| Compound | Space group | System | Functional | Remark | Result |
|---|---|---|---|---|---|
| Ba3Hf2O7 | I4/mmm | Dy on Ba's site, site 4e at 0 0 0.19 | r2SCAN with HSE06 band edges | further charges may be stable; 4f levels left out | (+1/0) defect level above the top of the valence band 4.84 eV; (+1/0) defect level below the bottom of the conduction band 0.35 eV |
| RbGdS$_2$(10-14) surface | R-3m, rhombohedral | S termination above RbGd | r2SCAN+rVV10 | - | on-site magnetic moment μ of the outermost Gd atoms 6.96 μB |
| Y2(CN2)3 | R-3c | N vacancy | DD-RSH-CAM | - | (−2/−3) defect level above the top of the valence band 6.30 eV; (−2/−3) defect level below the bottom of the conduction band 0.45 eV |
| danburite (CaSi$_2$B$_2$O$_8$) | - | (001)-oriented surface, CaB$_2$O$_3$ termination above 2 O, from the bulk band edges | hybrid DFT (HSE06) | - | conduction band minimum below the vacuum level 0.81 eV |
| C$_4$H$_{16}$I$_4$N$_2$O$_2$Pb(001) surface | P2$_1$/c, monoclinic | I (out of HI) termination above H, H (out of HI) and H | r2SCAN+rVV10 | - | surface energy per unit area 0.23 J m⁻² |
| MnGeO$_4$(010) surface | Cmmm, orthorhombic | O termination above MnGeO$_2$ | r2SCAN+U | - | displacement of surface oxygen atoms away from the middle of the slab 0.01 Å |
| Ba$_2$SrSb$_2$(100) surface | P2$_1$/c, monoclinic | Sr termination above Sb | r2SCAN+rVV10 | - | surface energy per unit area 0.58 J m⁻² |
| CaY$_2$ZrO$_6$ | R3, rhombohedral | F on the O site, crystallographic site 9b, atomic coordinates (0.06, 0.67, 0.27) | r2SCAN with HSE06 band edges | further charges may be stable | number of unpaired electrons in the +1 charge state 0.00; number of unpaired electrons in the 0 charge state 1 |